Simulation summary

Pb8In15AlO40 in Cm by r²SCAN → density 7.11 g cm⁻³, energy relative to the most stable decomposition products 56 meV atom⁻¹, atomisation energy per atom 4.24 eV/atom